| crystal | symmetry | system | theory | direction-averaged surface stress (tensile positive) [N/m] |
|---|---|---|---|---|
| (001)-oriented SrPdGa3 surface | Cmcm, no. 63 | terminated by half a plane of Ga, with SrPdGa beneath | DFT-r2SCAN | 0.6 |
| (10-11)-oriented Mg2InN surface | P63/mmc, no. 194 | terminated by half a plane of N, with In beneath | DFT-r2SCAN | 0.2 |
| PdCrO2 | R-3m | (10-11) surface, ending in half a plane of Pd over O | DFT-r2SCAN | 1.4 |
| BiScSe3 | P21/m | (001) surface, ending in Se over Bi | r2SCAN+rVV10 | 0.5 |